{"formula": "Ho₃Mg₂N₄", "sg": "R-3m, #166", "case": "element: Mg", "xc": "r²SCAN, with a core hole", "average Mg 2p3/2 core-electron binding energy (CEBE) in the core-hole approach [eV]": 50.33, "largest Mg 2p3/2 core-level shift between any two sites [eV]": 0.00}